DFT results

1. Si: silicon with 2 B added and 1 Si removed, structure 8a91e8: PBEsol net change in energy since the start -0.44 eV